Calculated properties

crystal	symmetry	theory	result
cerium hexaboride	Pm-3m	r²SCAN	mean atoms-in-molecules (AIM) charge on Ce 1.74 e; mean atoms-in-molecules (AIM) charge on B -0.29 e
LaSc$_{3}$Al$_{8}$ intermetallic	P3m1	r²SCAN	mean atoms-in-molecules (AIM) charge on La 0.98 e; mean atoms-in-molecules (AIM) charge on Sc 1.37 e; mean atoms-in-molecules (AIM) charge on Al -0.64 e
tetragonal lanthanum oxide chloride	-	r²SCAN	mean atoms-in-molecules (AIM) charge on La 2.13 e; mean atoms-in-molecules (AIM) charge on O -1.34 e; mean atoms-in-molecules (AIM) charge on Cl -0.79 e
TaGa$_{2}$ intermetallic	Cmcm	r²SCAN	mean atoms-in-molecules (AIM) charge on Ta 0.77 e; mean atoms-in-molecules (AIM) charge on Ga -0.38 e